Computed values

| crystal | symmetry | system | method | remark | result |
|---|---|---|---|---|---|
| orthorhombic Mn3Pt2Ni5 | Pmmm | (110) surface, 6.3 Å film | HSE03 | doubtful: the k-mesh, or the interpolation on it, may be too coarse | work function 4.41 eV |
| In2GaAlP4 | Amm2 | Si substituting for P (next to 2 Ga and 2 In), 1 in 24 | r2SCAN+D4 | - | substitution energy 2.04 eV |
| InSb-IV | Cmcm | Ni substituting for In (site 1 of 2), 1 in 12 | HISS | doubtful: the cells may differ in a second way, such as a distortion that only some of them made, so their differences needn't come from the stated change | density of states within about 0.4 eV of the Fermi level 0.318 states/eV per atom |
| tetragonal YRh2Sn | I4/mmm | (100) surface, 6.7 Å film | r2SCAN+SOC | doubtful | density of states within about 0.2 eV of the Fermi level 0.612 states/eV per atom |